polar tetragonal (P4mm) PbTiO<sub>3</sub>(001) slab between the (001) faces of two short-circuited platinum electrodes, 17 cation planes thick, ending in PbO, fcc Pt strained to fit the film, abrupt single-domain model, with Ca in place of all the outermost cations at its top interface, polarized toward the top interface, at the interface that the polarization points toward by r2SCAN+rVV10 (remark: not checked against measurements) -> density of atomic contacts across the interface between film-side Ca and electrode-side Pt 6.6 per nm², shortest contact distance between film Ca and electrode Pt atoms 2.77 angstrom, average length of interfacial contacts between Ca atoms of the film and Pt atoms of the electrode 2.77 angstrom